First-principles data

Task: estimate the MACE-MPA-0 (machine-learned potential) result for ordered IrPTe0.75S0.25 (space group R3, No. 146) (under biaxial strain of -3% in the (0001) plane).
Answer: cell volume per atom 17.5 Å^3/atom